Calculated properties

Q: What does RPBE give for W diffusion along the (20-21)[1-210] symmetric tilt grain boundary in hcp Ru (remark: the same calculation in r2SCAN missed its lab check)?
A: The energy change on segregation from the lowest-energy site in bulk Ru (negative if energetically favourable) is -0.19 eV.